First-principles data

[r2SCAN+rVV10] Cs2GeCl6 (Fm-3m): ρ = 3.50 g/cc, energy above the lowest-energy combination of other phases = -62 meV/atom, cohesive energy (E_coh) = 3.24 eV per atom [expt.: density = 3.45 g/cm³ ((NH4)2PtCl6 type, single crystal)]
[r2SCAN meta-GGA] LiMgVO₄ (No. 63): ρ = 3.24 g/cc, energy above the lowest-energy combination of other phases = -5 meV/atom, cohesive energy (E_coh) = 5.50 eV per atom
[r2SCAN meta-GGA] La₃P₂Se (No. 164): ρ = 5.49 g/cc, energy above the lowest-energy combination of other phases = -3 meV/atom, cohesive energy (E_coh) = 5.55 eV per atom, total density of states (TDOS) at EF = 0.27 per eV per atom
[r2SCAN+rVV10] HoY3O6 (Ia-3): ρ = 5.94 g/cc, energy above the lowest-energy combination of other phases = 2 meV/atom